NaCl-type PaN (100) on orthorhombic Ag2O3 (010) was studied in r2SCAN+rVV10 (remark: this method failed a lab check: work of separation), where its work of separation equals 10.94 J m-2.

Within r2SCAN+rVV10, Zn (0001) bonded to Al2O3 (100) (β-gallia type) (remark: this method failed a lab check: a work of adhesion's change between two substrates) is found to have a work of separation of 0.41 J m-2, an effective work of adhesion min(W_sep, 2γ_metal) of 0.41 J m-2 and a contact angle of 106 deg.

Within r2SCAN+rVV10, tetragonal TaO2 (100) on trigonal SrMg2Bi2 (0001) (remark: this method failed a lab check: work of separation) is found to have a work of separation of 0.98 J m-2.

P4/mmm NbRu(110) on R-3m Al4C3(0001) was studied in r2SCAN+rVV10 (remark: this method failed a lab check: work of separation), where its work of separation equals 2.39 J m-2.

Within r2SCAN+rVV10, trigonal La2O3 (01-11) on orthorhombic CaH2 (001) is found to have a work of separation of 0.90 J m-2, a shortest distance across the interface of 2.22 Å and an interface dipole potential step ΔV of -0.39 eV.

cubic SrTiO3 (100) on cubic ZnTe (100) was studied in r2SCAN+rVV10, where its work of separation equals 0.76 J m-2, its shortest distance across the interface equals 1.93 Å and its interface dipole potential step ΔV equals -2.71 eV.

Within r2SCAN+rVV10, P6/mmm YSi2(10-10) on I-4 ZnAl2Se4(001) (remark: this method failed a lab check: work of separation) is found to have a work of separation of 0.80 J m-2.

Within r2SCAN+rVV10, tetragonal MgF2 (110) on CrVO4-type InVO4 (010) is found to have a work of separation of 0.59 J m-2, a shortest distance across the interface of 2.02 Å and an interface dipole potential step ΔV of 0.56 eV.

Within r2SCAN+rVV10, orthorhombic RuSb2 (110) on SiC (110) [F-43m] is found to have a work of separation of 2.13 J m-2, a shortest distance across the interface of 2.17 Å and an interface dipole potential step ΔV of -1.06 eV.

cubic NiAl (110) on body-centered tetragonal Pa (110) was studied in r2SCAN+rVV10, where its work of separation equals 3.23 J m-2, its shortest distance across the interface equals 2.66 Å and its contact potential across the interface equals 1.19 eV.

Fm-3m LiCl(100) on R-3m RbNdO2(10-14) was studied in r2SCAN+rVV10, where its work of separation equals 0.48 J m-2, its shortest distance across the interface equals 1.83 Å and its interface dipole potential step ΔV equals 1.31 eV.

Within r2SCAN+rVV10, La (111) bonded to spinel-type ZnGa2O4 (001) (remark: this method failed its lab check) is found to have a work of separation of 2.03 J m-2, an effective work of adhesion min(W_sep, 2γ_metal) of 1.70 J m-2 and a contact angle of 0 deg.

Within r2SCAN+rVV10, I4/mmm TiAl3(001) on P6/mmm TiB2(10-12) is found to have a work of separation of 4.01 J m-2, a shortest distance across the interface of 2.16 Å and a contact potential across the interface of -0.81 eV.

Within r2SCAN+rVV10, cubic TiPtSn (100) on tetragonal AgAlSe2 (101) is found to have a work of separation of 1.33 J m-2, a shortest distance across the interface of 2.42 Å and an interface dipole potential step ΔV of -0.72 eV.

Within r2SCAN+rVV10, orthorhombic YGe (001) on rhombohedral MoS2 (0001) (remark: this method failed a lab check: work of separation) is found to have a work of separation of 0.76 J m-2.

hexagonal Al5C3N (0001) on cubic PbTiO3 (100) was studied in r2SCAN+rVV10, where its work of separation equals 1.62 J m-2, its shortest distance across the interface equals 1.90 Å and its interface dipole potential step ΔV equals 0.00 eV.